Calculated properties

DFT (PBE) predicts that Mn2CrC2 (Pnma, orthorhombic) has an incompressibility of 302 GPa.